First-principles data

crystal & system & method & remark & EA [eV] \\
\hline
Sc2SeTe2 & sheet, two layers, parallel, Te over Sc & HSE03 & doubtful & 4.6 \\
ordered InSe0.5S0.5 & two-dimensional structure, bilayer, one layer rotated by 180°, S directly above In & PBEsol+D3(BJ) & doubtful & 4.4 \\
Hf2N2IBr & sheet, two layers, parallel, I over Hf & PBE+D3(BJ) & doubtful & 4.7 \\
HfSe2 & two-dimensional structure, bilayer, 0° twist, Se over deeper-lying Se & PBE+D3(BJ) & - & 5.0 \\
PtSSe & two-dimensional structure & rSCAN & doubtful & 5.0 \\
CaCl2 & two-dimensional structure, two monolayers in the same orientation, chlorine above calcium & optB88-vdW & - & 2.7 \\
WTe2 & sheet, two layers, parallel, Te over W & rev-vdW-DF2 & doubtful & 3.9 \\
BiSbTe3 & two-dimensional structure, bilayer, one layer rotated by 180°, Te over deeper-lying Te & DFT (LDA) & - & 4.6 \\
WSeTe & sheet & vdW-DF-C09 & doubtful & 4.1 \\
InSe & two-dimensional structure, two monolayers stacked with a 180° twist, selenium above selenium & PBE+D3(BJ) & - & 4.5 \\
MoSe2 & sheet, two layers, turned 180°, Se over Se & rev-vdW-DF2 & - & 4.1 \\
SnS2 & two-dimensional structure, bilayer, 0° twist, S over deeper-lying S & HSEsol & - & 5.1 \\